formula	system	theory	remark	result
amorphous In-Ga-Zn oxide (In:Ga:Zn = 4:2:3)	O atom (of those within 4 Å) whose 1s level changes most at an O vacancy (charge 0)	r2SCAN with a full core hole	such values missed their lab check; a learned potential made the glass; some sites may ionize in a larger cell; some sites include a lasting rearrangement of the glass	site-averaged O K-edge NEXAFS centroid for the 4 atoms with a first coordination shell of 3 In and 1 Zn (528–548 eV window, 1 eV broadening, calibrated to the experimental peak position of ZnO) 538.21 eV; O K-edge XAS centroid (528–548 eV, 1 eV broadening, calibrated to the measured ZnO peak, averaged over the 4 O sites bonded to 1 In, 1 Ga and 1 Zn) 538.78 eV; ΔE_onset at the O K absorption edge (same atom, with defect minus without), mean over 23 sites -0.27 eV; ΔE_onset (O K-edge XAS, same atom with defect minus without, min over 23 sites) -0.93 eV; defect-induced shift of the O K-edge XAS onset for the same atom (highest of 23 sites) 0.20 eV; spread (1 s.d.) of the X-ray absorption onset shift at the oxygen K edge among 23 sites 0.25 eV
a-InGaZnO4 (cooling rate 270 K/ps)	hydroxyl's O at interstitial H (charge +1)	LAK with a full core hole on r2SCAN geometries	such values missed their lab check; a learned potential made the glass; some sites include a lasting rearrangement of the glass	site-averaged O K-edge NEXAFS centroid for the 7 atoms with a first coordination shell of 2 In and 1 Zn (528–548 eV window, 1 eV broadening, calibrated to the experimental peak position of ZnO) 539.22 eV; site-averaged O K-edge NEXAFS centroid for the 4 atoms with a first coordination shell of 1 In and 1 Ga (528–548 eV window, 1 eV broadening, calibrated to the experimental peak position of ZnO) 539.31 eV; O K-edge XAS centroid (528–548 eV, 1 eV broadening, calibrated to the measured ZnO peak, averaged over the 6 O sites bonded to 1 In, 1 Ga and 1 Zn) 539.61 eV; site-averaged O K-edge NEXAFS centroid for the 6 atoms with a first coordination shell of 1 In and 2 Zn (528–548 eV window, 1 eV broadening, calibrated to the experimental peak position of ZnO) 539.36 eV; ΔE_onset at the O K absorption edge (same atom, with defect minus without), mean over 36 sites 1.95 eV; ΔE_onset (O K-edge XAS, same atom with defect minus without, min over 36 sites) 1.08 eV
a-InZnO (In:Zn = 5:1)	random O atom, pristine structure	r2SCAN with a full core hole	such values missed their lab check; a learned potential made the glass	site-averaged O K-edge NEXAFS centroid for the 3 atoms with a first coordination shell of 2 In and 2 Zn (528–548 eV window, 1 eV broadening, calibrated to the experimental peak position of ZnO) 538.36 eV; centroid of the O K-edge X-ray absorption spectrum between 528 and 548 eV, broadened by 1 eV, aligned to the experimental peak of ZnO and averaged over the 17 sites where O is coordinated by 3 In 538.26 eV; site-averaged O K-edge NEXAFS centroid for the 16 atoms with a first coordination shell of 3 In and 1 Zn (528–548 eV window, 1 eV broadening, calibrated to the experimental peak position of ZnO) 538.32 eV; centroid of the O K-edge X-ray absorption spectrum between 528 and 548 eV, broadened by 1 eV, aligned to the experimental peak of ZnO and averaged over the 18 sites where O is coordinated by 4 In 538.20 eV